We ran r2SCAN meta-GGA on an oxygen vacancy in an Pt(111)/m-HfO2(010)/Pt(111) electrode stack (interface 1, 2.1 Å from the electrode's outermost plane, site bonded to 2 Hf and 1 Pt, 9.4×10¹³ /cm²) (remark: one site in one model) and found that its defect-to-electrode electron transfer (Bader charge analysis) is 0.90 and its minimum Hf–Pt separation across the vacancy is 2.96 Å.

When a shorted capacitor of wurtzite AlN (0001) between MoSi2(110) electrodes (8 cation planes thick, tetragonal MoSi2 strained to fit the film, abrupt single-domain model, polarized from bottom to top, with one N moved from the film's outermost layer into the electrode at the bottom interface, one per 75 Å², neutral cell, planes counted from the interface that the polarization points away from) is calculated with r²SCAN+rVV10 (remark: not checked against measurements; an electrode reconstructed), the Fermi-level-referenced band shift from the defect at cation plane 1 is -0.31 eV, the Fermi-level-referenced band shift from the defect at cation plane 2 is -0.26 eV, the Fermi-level-referenced band shift from the defect at cation plane 3 is -0.21 eV, the Fermi-level-referenced band shift from the defect at cation plane 4 is -0.16 eV, the Fermi-level-referenced band shift from the defect at cation plane 5 is -0.12 eV and the Fermi-level-referenced band shift from the defect at cation plane 6 is -0.07 eV.

When the aqueous cleavage of the Zn-O bond of Zn(OH)(H2O)2-OGa(OH)2(H2O) (a cluster model of an oxide of In, Ga, Zn or Sn, such as IGZO or ITO) by OH⁻ (3 further explicit waters, etchant at 1 mol/L, hydrolysis) is calculated with ωB97M-V/C-PCM//B3LYP-D4 (remark: this method missed its lab check; the metal has fewer neighbors than in many solids, so may react far more easily than its film; the metal may hold too few waters; ωB97M-V's barriers on metals are below measured ones; forms with a further bridge, which can be much lower, were left out), the Gibbs free energy barrier at 25 °C (largest rise from the reactants or any preceding minimum) is 24.6 kJ mol⁻¹ and the log10 of the Eyring rate constant per bond (s⁻¹) at 25 °C and 1 M etchant is 8.5.

When the reaction Si-O + H2 → Si-H + H-O of one molecule with one Si-O bond in SiO2 (amorphous) (averaged over 3 representative bonds) is calculated with PBE0-D3(BJ) on r²SCAN+rVV10 geometries (remark: the same calculation in r2SCAN+rVV10 missed its lab check on reaction energies; a learned potential made the glass), the ΔE_rxn (vs. free molecule + empty glass, negative = favourable) is 1.41 eV.

When CHC adlayer on the Al/Rh-terminated RhAl(110) surface (supercell area of 1.01 nm²) is calculated with rev-vdW-DF2 (remark: the surface itself rearranges; at best metastable in rev-vdW-DF2), the WF at 10.9 per nm² is 2.83 eV and the average Bader charge per adsorbate at a coverage of 10.9 nm⁻² is -0.79 e.

We ran DFT-LDA on an antiparallel bilayer of GaSe-type AlS on H-MoTe2 in AbA BaaB stacking (sites lettered from the bottom, anions in capitals, strained to a common lattice) (remark: not checked against measurements) and found that its calculated VBM–CBM gap is 0.72 eV.

When an O atom (bonded to 1 In and 3 Zn; 2.78 Å from the defect) at an O vacancy (charge +2; the missing O was bonded to 4 Zn; nearest metals Zn at 2.0 Å, Zn at 2.4 Å, Zn at 2.4 Å, Zn at 2.5 Å and Zn at 3.2 Å) in amorphous indium-zinc oxide (1:5 In:Zn) is calculated with LAK on r²SCAN geometries (remark: such values missed their lab check; a learned potential made the glass; includes a lasting rearrangement of the glass), the ¹⁷O C_Q is -2.24 MHz.

When a perovskite cell of 4 SrTiO3 units with 3 of its strontium atoms replaced by barium (lowest arrangement found, (110) film at -2% biaxial strain, space group Pmm2, pseudocubic axes a ≤ b, single domain at 0 K and fixed strain) is calculated with DFT-LDA (remark: the same calculation in r2SCAN+rVV10 missed its lab check; for one orientation of the dopants; seems to include a switch that may be irreversible; the cell is polar, so this may be a frozen ferroelectric's response; r2SCAN+rVV10 missed a lab check of how strain shifts anatase's soft mode; omits the quantum motion that keeps real SrTiO3 non-polar), the electric-field-induced polarisation at 1 MV/cm along the softer of the two film-normal directions is 52.71 μC cm⁻² and the electrostatic energy density stored at 1 MV/cm in the dielectrically softer direction along the film normal is 2.81 J/cm³.

We ran DFT (PBEsol) on diffusion of interstitial Ag in ZrHfO4 (Pc, no. 7) (an ordered alloy, path: the lowest for long-range travel along one line, charge +2) (remark: a rival form or path lies close; the supercell may bias an open shell's anisotropy; not checked against measurements) and found that its dE_m/dε for in-plane biaxial strain, (001) plane (ε > 0 in tension) is -89 meV/% and its dE_m/dε (uniaxial stress ∥ [100], tensile ε > 0) is -73 meV/%.

We ran transition-state theory on rev-vdW-DF2//r²SCAN+rVV10 on the reaction O-H* + MoO2Cl2 → O-MoO2Cl* + HCl at a full inhibitor layer of 2,2,6,6-tetramethyl-3,5-heptanedione (enol) (bound by Hthd + OH* → C11H19O2* + H2O; 1.8 per nm²) on a-Al2O3 with a surface OH coverage of 7.2 per nm² (1.11 nm² supercell, gas pressure 10 Pa) (remark: not checked against measurements; one patch of a glass that a learned potential made; the slab has a lower form; with estimated vibrations) and found that its log10 kr (reverse reaction, kr in s⁻¹) at 400 °C is 10.2.

When a C atom (in C4F5; bonded to 2 C, and to Ti of the surface) of reacted octafluorocyclobutane (split into F (on Ti), C4F5 (on Ti) and 2 × F (on Si and Ti)) on bare (001) surface of C54-TiSi2 (0.64 nm⁻² coverage) is calculated with r²SCAN ΔSCF on r²SCAN+rVV10 geometries (remark: its lab check passed, but had no case like this; the thin slab distorts; the surface is metastable, as it has a lower form; other products may be lower), the C 1s BE (vs. EF, one-point calibration to experiment) is 283.40 eV.

We ran DFT-LDA on a 5-layer stack of MoS2 in AbA BcB CaC BcB CbC stacking (sites lettered from the bottom, anions in capitals) (remark: not checked against measurements) and found that its interlayer spacing between layers 1 and 2 from the bottom (nearest atomic planes) is 2.893 Å, its interlayer spacing between layers 2 and 3 from the bottom (nearest atomic planes) is 2.896 Å, its interlayer spacing between layers 3 and 4 from the bottom (nearest atomic planes) is 2.898 Å and its interlayer spacing between layers 4 and 5 from the bottom (nearest atomic planes) is 2.926 Å.

We ran RPBE on r²SCAN geometries on the extrinsic stacking fault on (0001) in Os (P63/mmc) (remark: not checked against measurements) and found that its fault energy per unit area is 1114 mJ/m².

We ran transition-state theory on HSE06-D3(BJ)//r²SCAN+rVV10 on the reaction Cl* + H* → HCl(g) (recombinative desorption) at neighbouring atoms of two dimers in one row (Si-Cl and Si-H) on otherwise clean Si(001)-2×1, with one Sb atom just under the site (2.36 nm² cell) (remark: r2SCAN+rVV10 missed its lab check on barriers; its electronic state is in doubt; the products lie above the transition state; the saddle may be that of another motion) and found that its decadic logarithm of the kinetic constant for passing over the barrier, k in s⁻¹, at 400 °C is -4.7, its decadic logarithm of the kinetic constant for passing over the barrier, k in s⁻¹, at 600 °C is -0.5, its decadic logarithm of the kinetic constant for passing over the barrier, k in s⁻¹, at 800 °C is 2.1 and its decadic logarithm of the kinetic constant for passing over the barrier, k in s⁻¹, at 1000 °C is 4.0.

We ran r²SCAN+rVV10 on the reaction [C6H13S]* + HfCl4 → Cl* + [C6H13S]HfCl3 at a full inhibitor layer of hexanethiol (bound by HexSH + OH* → C6H13S* + H2O; 4.2 per nm²), less one molecule per cell, on a-HfO2 with a surface OH coverage of 6.7 per nm² (surface cell area 1.19 nm²) (remark: not checked against measurements; a lower path may exist; from a constrained structure, not a true saddle; one patch of a glass that a learned potential made; the products lie above the transition state; the top may be a constrained point on the way into the layer) and found that its apparent activation energy relative to the separated reactants is -0.51 eV.

When the reaction Si-CH3 + H2O → Si-OH + CH4 of one molecule with one Si-CH3 bond in amorphous organosilicate dielectric (SiCOH) averaging 0.33 methyl groups per silicon atom (simulated as Si30C10O55H30) (1.83 Å bond selected for a low-energy activated complex, first shell of 3 O and 1 C for the attacked Si, 3 H and 1 Si for the leaving C, Si–C–neighbor angles 109°, 111°, 113°) is calculated with r²SCAN on r²SCAN+rVV10 geometries (remark: not checked against measurements; the glass is a bond-switching model), the energy of the pre-reaction complex relative to the gas-phase molecule and the bare glass is -0.21 eV.

We ran scalar-relativistic LDA on a neutral Na atom interacting with a neutral Pb atom in vacuum (lowest-energy state found, zero impact parameter, as a function of c.m. collision energy) (remark: not checked against measurements) and found that its internuclear separation at closest approach for E = 300 eV is 0.788 Å, its internuclear separation at closest approach for E = 1000 eV is 0.552 Å and its internuclear separation at closest approach for E = 3000 eV is 0.3804 Å.

When a neutral Ga atom interacting with a neutral Ir atom in vacuum (for the lowest-energy unrestricted determinant found) is calculated with scalar-relativistic r²SCAN, the S² expectation value at an internuclear distance of 0.8 Å is 0.00, the S² expectation value at an internuclear distance of 0.9 Å is 0.00, the S² expectation value at an internuclear distance of 1 Å is 0.00, the S² expectation value at an internuclear distance of 1.1 Å is 0.00, the S² expectation value at an internuclear distance of 1.2 Å is 0.00 and the S² expectation value at an internuclear distance of 1.3 Å is 0.01.

We ran RPBE//rev-vdW-DF2 on Ni/Si-terminated NiSi(111) with adsorbed SiF (remark: the same calculation in rev-vdW-DF2 missed its lab check) and found that its ΔEf (vs. HF(g), SiH4(g), H2(g)) is -1.66 eV.

When a neutral Cr atom interacting with a neutral Te atom in vacuum (lowest-lying electronic state obtained) is calculated with scalar-relativistic r²SCAN, the energy of the HOMO with the atoms 2.2 Å apart is -4.47 eV.

When the aqueous Si(OH)F2-CH2SiH3 + H2O reaction (Si–C cleavage, cluster model of SiC or SiCO) (associative reaction in pure water with 3 more waters included explicitly) is calculated with LC-ωPBE-D3(BJ)/SMD//B3LYP-D4 (remark: this method missed its lab check; the change with temperature is unreliable), the decadic logarithm of the Eyring–Polanyi rate per bond in s⁻¹ at 80 °C in neat water is -12.1 and the decadic logarithm of the Eyring–Polanyi rate per bond in s⁻¹ at 160 °C in neat water is -9.0.

When an O atom (neighbours Ga at 1.85 Å (which has 4 O), Zn at 1.91 Å (3 O), Ga at 1.92 Å (3 O); 3.1 Å from the defect) at an O vacancy (charge +1; the missing O was bonded to 1 Ga and 2 Zn; nearest metals Ga at 1.8 Å, Zn at 2.6 Å, Zn at 2.8 Å, In at 3.0 Å and Ga at 3.7 Å) in amorphous InGaZnO4 of low density (4.75 g/cm³) is calculated with r2SCAN meta-GGA (remark: a learned potential made the glass; this form is never the stable one in HSE06), the s-orbital spin population in the atom's PAW sphere is 0.011 electrons and the on-site p spin magnetisation within the PAW radius is 0.065 electrons.

When thermal ALD of Ru on Ru(10-15) using RuO4 and H2 (doses: 10 Pa for 2 s then 100 Pa for 10 s, with 5 s purges) is calculated with a mean-field microkinetic model on rev-vdW-DF2 (worse than guessing on published processes) (remark: this model missed its lab check; every site acts as a step edge in the model; the precursor may go on decomposing, so the real window may end far lower; the film may be impure; the window has gaps), the ALD window start temperature (temperature scan 50 to 400 °C) is 50 °C and the T_max of the ALD window (temperature scan from 50 to 400 °C) is 400 °C.

We ran rev-vdW-DF2 on the CH3C(CH)O + O → CH3C(C)O + OH reaction with all species adsorbed on Ni(111) and found that its breaking C-H bond distance at the TS is 1.44 Å, its transition-state H–O distance for the bond being formed is 1.27 Å, its magnitude of the TS imaginary frequency with the slab atoms held fixed is 1631 cm^-1, its Bader charge on the adsorbate in the transition state (net) is -1.33 e and its ZPE correction to the forward barrier is -0.15 eV.